Simulation summary

Calculations on the removal of one surface atom as TiCl4(g) on TiO2-terminated tetragonal SrTiO3(001), initially clean, with 14.9 HCl nm⁻² adsorbed (A = 1.21 nm² per surface cell) with HSE06//r2SCAN+rVV10 (remark: not checked against measurements; a rebuilt layer, which a real surface needn't reach; an upper bound) yield a removal energy at the easiest site found, with any ligands taken from the surface of 1.07 eV.
Calculations on the removal of one surface atom as NbF5(g) on F/Nb(110) with 6.5 F atoms nm⁻² adsorbed on the originally clean surface (A = 0.92 nm² per surface cell) with r2SCAN+rVV10 (remark: not checked against measurements; an upper bound) yield a removal energy at the easiest site found, with any ligands taken from the surface of 8.27 eV.